Computed values

SnIn₂ZnAs₄ (I4̄2m) / r2SCAN+rVV10 (remark: may be too low, without LO-TO splitting) / highest phonon frequency 236 cm-1
La3Sc5O12 (Ia-3d) / DFT (r2SCAN) / highest phonon frequency 715 cm-1 / mean phonon frequency 327 cm-1 / Debye temperature of the mean phonon frequency 627 K / widest phonon gap 46 cm-1 / zero point energy 60.8 meV/atom / isochoric specific heat at 298 K 0.477 J/(g K)
HfAgSi₂O₇ (C2) / DFT (r2SCAN) / highest phonon frequency 1110 cm-1 / highest longitudinal phonon frequency at gamma 1110 cm-1 / mean phonon frequency 441 cm-1 / Debye temperature of the mean phonon frequency 847 K / widest phonon gap 115 cm-1 / zero point energy 82.1 meV/atom
double perovskite SmNaCs₂Cl₆ / r2SCAN+rVV10 (remark: has imaginary modes) / highest phonon frequency 303 cm-1 / highest longitudinal phonon frequency at gamma 298 cm-1
HgNaCs₂F₆ (Fm3̄m) / DFT (r2SCAN) (remark: has imaginary modes; may be too low, without LO-TO splitting) / highest phonon frequency 417 cm-1
K2PdCl4 (P4/mmm) / r2SCAN+rVV10 / highest phonon frequency 338 cm-1 / highest longitudinal phonon frequency at gamma 338 cm-1 / mean phonon frequency 154 cm-1 / Debye temperature of the mean phonon frequency 295 K / widest phonon gap 57 cm-1 / zero point energy 28.6 meV/atom
ZnMgSe₂ (Pmn2₁) / r2SCAN+rVV10 / highest phonon frequency 331 cm-1 / highest longitudinal phonon frequency at gamma 331 cm-1 / mean phonon frequency 174 cm-1 / Debye temperature of the mean phonon frequency 334 K / widest phonon gap 47 cm-1 / zero point energy 32.4 meV/atom
Fe₂Sr₃O₅Br₂ (I4/mmm) / r2SCAN+U+rVV10 / highest phonon frequency 802 cm-1 / highest longitudinal phonon frequency at gamma 796 cm-1 / mean phonon frequency 253 cm-1 / Debye temperature of the mean phonon frequency 485 K / widest phonon gap 101 cm-1 / zero point energy 47.0 meV/atom
BaSrO2 (R-3m) / DFT (r2SCAN) / highest phonon frequency 439 cm-1 / highest longitudinal phonon frequency at gamma 439 cm-1 / mean phonon frequency 189 cm-1 / Debye temperature of the mean phonon frequency 363 K / widest phonon gap 0 cm-1 / zero point energy 35.2 meV/atom
Sm₂ZnS₂O₁₄Te₂ (P1̄) / DFT (r2SCAN) / highest phonon frequency 1228 cm-1 / highest longitudinal phonon frequency at gamma 1228 cm-1 / mean phonon frequency 419 cm-1 / Debye temperature of the mean phonon frequency 805 K / widest phonon gap 198 cm-1 / zero point energy 78.0 meV/atom
CsYSe₂O₆ (Pa3̄) / DFT (r2SCAN) / highest phonon frequency 869 cm-1 / mean phonon frequency 313 cm-1 / Debye temperature of the mean phonon frequency 601 K / widest phonon gap 251 cm-1 / zero point energy 58.3 meV/atom / isochoric specific heat at 298 K 0.417 J/(g K)
Bi₂SeS₂ (Immm) / r2SCAN+rVV10 (remark: has imaginary modes) / highest phonon frequency 284 cm-1 / highest longitudinal phonon frequency at gamma 263 cm-1
Bi2S3 (R-3m) / r2SCAN+rVV10 / highest phonon frequency 270 cm-1 / mean phonon frequency 149 cm-1 / Debye temperature of the mean phonon frequency 286 K / widest phonon gap 0 cm-1 / zero point energy 27.7 meV/atom / isochoric specific heat at 298 K 0.230 J/(g K)
Ta2O5 (C2/m) / DFT (r2SCAN) / highest phonon frequency 1028 cm-1 / highest longitudinal phonon frequency at gamma 1008 cm-1 / mean phonon frequency 368 cm-1 / Debye temperature of the mean phonon frequency 707 K / widest phonon gap 0 cm-1 / zero point energy 68.5 meV/atom
quadruple perovskite strontium copper titanate / DFT (r2SCAN) / highest phonon frequency 746 cm-1 / mean phonon frequency 351 cm-1 / Debye temperature of the mean phonon frequency 674 K / widest phonon gap 101 cm-1 / zero point energy 65.3 meV/atom / isochoric specific heat at 298 K 0.585 J/(g K)
SnGa₂Te (I4̄2d) / r2SCAN+rVV10 / highest phonon frequency 247 cm-1 / highest longitudinal phonon frequency at gamma 247 cm-1 / mean phonon frequency 134 cm-1 / Debye temperature of the mean phonon frequency 257 K / widest phonon gap 13 cm-1 / zero point energy 24.9 meV/atom
CrMnBa₂O₆ (C2/m) / r2SCAN+U / highest phonon frequency 692 cm-1 / highest longitudinal phonon frequency at gamma 684 cm-1
Al₂GaTe₃ (C2/m) / r2SCAN+rVV10 / highest phonon frequency 422 cm-1 / mean phonon frequency 168 cm-1 / Debye temperature of the mean phonon frequency 322 K / widest phonon gap 40 cm-1 / zero point energy 31.3 meV/atom / isochoric specific heat at 298 K 0.275 J/(g K)
zircon-type erbium orthovanadate / DFT (r2SCAN) / highest phonon frequency 979 cm-1 / highest longitudinal phonon frequency at gamma 974 cm-1 / mean phonon frequency 387 cm-1 / Debye temperature of the mean phonon frequency 743 K / widest phonon gap 267 cm-1 / zero point energy 72.1 meV/atom
Ge₇Si₉ (Pm) / DFT (r2SCAN) / highest phonon frequency 491 cm-1 / mean phonon frequency 273 cm-1 / Debye temperature of the mean phonon frequency 523 K / widest phonon gap 8 cm-1 / zero point energy 50.7 meV/atom / isochoric specific heat at 298 K 0.445 J/(g K)
ZnMgO₂ (P3m1) / DFT (r2SCAN) / highest phonon frequency 738 cm-1 / highest longitudinal phonon frequency at gamma 737 cm-1 / mean phonon frequency 345 cm-1 / Debye temperature of the mean phonon frequency 662 K / widest phonon gap 0 cm-1 / zero point energy 64.2 meV/atom
TeF4 (P212121) / r2SCAN+rVV10 / highest phonon frequency 681 cm-1 / highest longitudinal phonon frequency at gamma 681 cm-1 / mean phonon frequency 275 cm-1 / Debye temperature of the mean phonon frequency 528 K / widest phonon gap 106 cm-1 / zero point energy 51.2 meV/atom
palladium selenite (PdSeO₃) (P2₁/m) / r2SCAN+rVV10 / highest phonon frequency 807 cm-1 / highest longitudinal phonon frequency at gamma 807 cm-1 / mean phonon frequency 369 cm-1 / Debye temperature of the mean phonon frequency 707 K / widest phonon gap 60 cm-1 / zero point energy 68.5 meV/atom
SrMnF5 (C2/c) / r2SCAN+U / highest phonon frequency 705 cm-1 / highest longitudinal phonon frequency at gamma 705 cm-1 / mean phonon frequency 256 cm-1 / Debye temperature of the mean phonon frequency 492 K / widest phonon gap 30 cm-1 / zero point energy 47.7 meV/atom